First-principles data

We ran rev-vdW-DF2 on ZnMe2 adsorbed on bare Mo(110) (0.89 intact molecules per nm²) (remark: at best metastable, as a reacted form is lower in r2SCAN+rVV10) and found that its shortest bond from adsorbate Zn to surface Mo is 2.61 angstrom.